{"formula": "cubic YB₆", "sg": "#221", "xc": "rev-vdW-DF2", "elastic stiffness coefficient c12 [GPa]": 31.3, "elastic stiffness coefficient c13 [GPa]": 31.3}